Computed values

Q: What does DFT (PBE) give for Be$_2$LaPt$_3$ in P6/mmm?
A: The theoretical density is 12.96 g/cm3, the energy relative to the most stable decomposition products is -77 meV per atom, the cohesive energy per atom is 5.67 eV/atom and the DOS at E$_F$ is 0.34 per eV per atom.